CsAlAsH (space group P3m1), +1.6% biaxial strain in the (0001) plane by DFT (LDA) => hole eff. mass (directional harmonic avg.) 1.251 m_e, energy relative to the unstrained structure 3.126 meV atom⁻¹, average of the two in-plane principal stresses (tension taken as positive) 1.434 GPa